Computed values

ordered In₀.₅Ga₀.₅N (Pmc2₁) / r2SCAN / mean Bader charge (In): 1.56 e / mean Bader charge (Ga): 1.64 e / mean Bader charge (N): -1.60 e
MgIrPd₂B (P4/mmm) / r2SCAN / nearest neighbours (Ir–B): 2.03 Å / nearest neighbours (Pd–B): 2.08 Å / nearest neighbours (Mg–Pd): 2.91 Å
Fr₂KPuBr₆ (Fm3̄m) / r²SCAN+U / magnetisation: 0.14 T
Er(IO3)3·2H2O (P-1) / r²SCAN+rVV10 / elastic constant (C24): -7.7 GPa / elastic constant (C25): 3.7 GPa / elastic constant (C26): -2.5 GPa / elastic constant (C34): -7.8 GPa / elastic constant (C35): -0.6 GPa / elastic constant (C36): 1.8 GPa
PdPtSb (Pnma) / r2SCAN / states at Fermi level with spin-orbit coupling: 0.48 per eV per atom
HfCu4Zn4 (I4/mmm) / r2SCAN / quadrupole coupling size (Cu): 11.4 MHz / highest NQR line (Cu): 5.81 MHz / field gradient Vzz (Zn): 2.04 ×10²¹ V/m² / field gradient's asymmetry (Zn): 0.84 / quadrupole coupling size (Zn): 6.03 MHz / highest NQR line (Zn): 1.64 MHz
CsCr2Cl6 (P-31m) / r²SCAN+U+rVV10 / nearest neighbours (Cr–Cl): 2.42 Å / nearest neighbours (Cs–Cl): 3.42 Å
weberite-type Gd₃NbO₇ (Cmcm) / HSE06 / calculated least direct gap: 4.23 eV